With finite-field PBEsol, we obtain for those unreacted Si-H bonds that were held in place (4 per cell) around the step Si-H* + RuCp2 → Si-Ru(C5H5)* + CpH on Si(100)-(2×1) with the dangling bond of each dimer atom saturated by H (1.2 nm² surface cell) (remark: not checked against measurements; each bond is taken as a local mode) a summed IR stretch intensity (before the step, E ⊥ surface) of 55 km/mol.

Calculations on the ALD surface step NH3* + O* → NH2* + OH* on Rh(111) with 11.9 nm⁻² of preadsorbed O (supercell area of 1.01 nm²) with harmonic transition-state theory on r2SCAN+rVV10//rev-vdW-DF2 (remark: the same calculation in rev-vdW-DF2 missed its lab check on clean surfaces' barriers; the slab's lower magnetic state isn't used) yield a lg(k_f/s⁻¹) at 200 °C, site-normalised, unit coverages of -4.3, a lg(k_f/s⁻¹) at 300 °C, site-normalised, unit coverages of -1.4, a lg(k_f/s⁻¹) at 400 °C, site-normalised, unit coverages of 0.7 and a log10 of the reverse reaction rate per site in s⁻¹ at unit coverages and 300 °C of 7.7.

With LAK on r2SCAN geometries, we obtain for Ti-substituted ZnO (P63mc, Zn-site dopant fraction 6.25%, dopant concentration 2.6×10²¹ cm⁻³) (dopants neutral and periodically arranged, cell fixed at undoped r2SCAN, Wyckoff site symmetry m, no SOC) (remark: not checked against measurements; another form is close in energy, and other methods may prefer it) a dopant-induced shift ΔE of the lowest-lying sublevel of the majority-spin valence-band edge of -0.594 eV, a spectral wt. (lowest VB-edge sublevel, maj. spin) of 8 %, a doping-induced shift of the second-lowest level of the split valence band edge (majority spin) of -0.023 eV and a share of the valence-band-edge spectral weight in its second-lowest split component (majority spin) of 73 %.

With harmonic transition-state theory on RPBE//rev-vdW-DF2, we obtain for the reaction Co(CO)4* + O* → Co(CO)3* + CO2* on Co(0001) (remark: a ligand is bound by another atom than usual; a lower path, on which other bonds change too, may exist; only an estimate, as no saddle converged) a lg(k_f/s⁻¹) at 200 °C, site-normalised, unit coverages of -7.8, a lg(k_f/s⁻¹) at 300 °C, site-normalised, unit coverages of -4.2, a lg(k_f/s⁻¹) at 400 °C, site-normalised, unit coverages of -1.6 and a log10 of the reverse reaction rate per site in s⁻¹ at unit coverages and 300 °C of -6.7.

With LAK on r2SCAN geometries, we obtain for an H atom (of a hydroxyl; nearest O at 0.969 and 2.38 Å; its O has In at 2.21 Å (which has 6 O), In at 2.22 Å (5 O), In at 2.55 Å (4 O)) at interstitial H (charge -1; as a hydroxyl; nearest metals In at 2.6 Å, Ga at 2.6 Å, In at 2.6 Å, In at 2.6 Å and Ga at 2.9 Å) in amorphous mixed oxide of indium, gallium and zinc in the atomic proportions 3:2:1 (remark: such values missed their lab check, which had only other elements; a learned potential made the glass; it may ionize in a larger cell; metals trap two of the electrons, and in HSE06 such forms are almost never as stable as charge +1) a ²H C_Q of 0.290 MHz and an electric field gradient asymmetry parameter of 0.03.

With HSE06 on r2SCAN geometries, we obtain for In2O3 (Ia-3) with Te on 3.12% of the In sites (9.5×10²⁰ cm⁻³) (periodic array of neutral dopants, site beside 6 O, at the undoped r2SCAN lattice, site symmetry 3, no spin-orbit coupling) (remark: this method missed its lab check; another form is close in energy, and other methods may prefer it) a calculated change in E_g on adding as many electrons to the undoped host in jellium of -0.108 eV, a blue shift of the absorption edge of the undoped host at the same electron concentration in jellium of 1.134 eV, an optical effective mass m*_opt of the dopant-free host with as many extra electrons and a uniform neutralizing background of 0.368 mₑ and a bare plasma frequency ω_p of the dopant-free host with equally many electrons in jellium of 1.89 eV.

With HSE06 on r2SCAN geometries, we obtain for Zn2SnO4 (P4122), with 6.25% of Zn replaced by In (1.5 × 10^21 cm^-3) (ordered array of neutral impurities, 6 nearest-neighbor O, pure host's r2SCAN lattice, local symmetry 2, spin-orbit coupling neglected) (remark: this method missed its lab check; another form is close in energy, and other methods may prefer it) a calculated doping-induced band gap change between the host-like band edges of -0.204 eV.

With harmonic transition-state theory on r2SCAN+rVV10//rev-vdW-DF2, we obtain for the reaction RhCl(CO)2* → Rh(CO)2* + Cl* on Si-terminated MnP-type RhSi(011) (axes b < a < c) precovered with 7.6 Cl per nm² (supercell area of 1.58 nm²) (remark: the same calculation in rev-vdW-DF2 missed its lab check on clean surfaces' barriers; the layer rearranges into a higher form than its reference, and a lower one may exist; an adsorbed state may be short-lived; may be too fast, as any rise to the separated fragments isn't counted) a decadic logarithm of the forward rate coefficient in s⁻¹ at 200 °C of 11.6, a decadic logarithm of the forward rate coefficient in s⁻¹ at 300 °C of 11.9 and a decadic logarithm of the forward rate coefficient in s⁻¹ at 400 °C of 12.1.

Calculations on SiH2 on Si-precovered (14.8 nm⁻²), Si-terminated Mo3Si(110) (supercell area of 1.35 nm²) with rev-vdW-DF2 (remark: the surface itself rearranges; an adsorbed state may be short-lived; the layer has a lower arrangement that the search missed) yield a total net Bader charge summed over the adsorbate atoms of 0.14 e, a ΔΦ_ads of -0.09 eV and a highest harmonic wavenumber of the adsorbate of 2125 cm-1.

With ωB97M-V/SMD//B3LYP-D4 with 12 explicit outer waters and a learned potential's vibrations, we obtain for the aqueous conversion of [Pb(C6H6O7)(H2O)5] (pentagonal pyramidal, singlet, ligand bound by 1 carboxyl O, protonated at alcohol O and carboxyl O) to [Pb(C6H6O7)(H2O)] (seesaw, singlet, ligand bound by 1 alcohol OH and 2 carboxyl O, protonated at carboxyl O and coordinated alcohol O) (balanced by liquid water; ligand, in any protonation state: citrate) (remark: not checked against measurements; unsure by about 10 kJ/mol) a standard Gibbs energy change at 25 °C of 13.0 kJ/mol.

Calculations on an In atom (neighbours O at 2.12, 2.13, 2.16 and 2.27 Å; H at 1.77 Å; nearest metal Ga at 3.17 Å; 1.77 Å from the defect) at an O vacancy holding two H (charge 0; as two H on metals; the missing O was bonded to 1 In, 1 Ga and 1 Zn; nearest metals Ga at 1.7 Å, Zn at 2.1 Å, In at 2.3 Å, Ga at 3.3 Å and Ga at 3.7 Å) in amorphous mixed oxide of indium, gallium and zinc in the atomic proportions 1:4:1 with r²SCAN (remark: such values missed their lab check, which had only other elements; a learned potential made the glass) yield a ¹¹⁵In NQCC (C_Q) of 322 MHz and an electric field gradient asymmetry parameter of 0.67.

With r²SCAN, we obtain for tin-doped wurtzite ZnO (4.17% of the cation sites) with 4.17% compensating cation vacancies (zero stress, single Zn44Sn2O48 SQS, homogeneous polarization switching via the nonpolar h-BN-like phase) (remark: not checked against measurements) a polarization reversal barrier of 67.0 meV per formula unit, an energy difference between the reversed and initial states at fixed dopant positions of 2.6 meV per formula unit and a P_sp (half the switching charge along c) of 73.7 μC/cm2.